Computed values

Calculations on ordered Cd<sub>0.8</sub>Zn<sub>0.2</sub>Te [Imm2] with DFT (LDA) yield a hole eff. mass (directional harmonic avg.) of 0.132 mₑ.

With MACE-MPA-0+D3(BJ) (machine-learned potential), we obtain for a two-dimensional crystal of ordered Zr<sub>0.5</sub>Ti<sub>0.5</sub>PCl [Pm] (2 monolayers) a cleavage energy E<sub>cl</sub> of 0.3 J/m^2.